Calculated properties

When the transition state of the gas-phase reaction Hf(CH3O)(MeCp)2(CH3) + SiH(NH2)3 → HfH(CH3O)(MeCp)(CH3) + Si(NH2)3(cyclo[C(CH3)CHCHCHCH]) (singlet path; second reactant: a molecular model of a hydride on nitride; surface modeled: silicon nitride) is calculated with ωB97X-D3(BJ) (remark: another of the model's groups binds in the highest saddle, which may lie too low), the r_Hf–C (breaking bond) is 2.74 angstrom, the MBO of the breaking Hf–C bond is 0.42, the r_Si–H (breaking bond) is 1.57 angstrom, the MBO of the breaking Si–H bond is 0.71, the r(Hf–H) for the bond being formed is 2.33 angstrom and the Mayer bond order between the bond-forming Hf and H atoms is 0.25.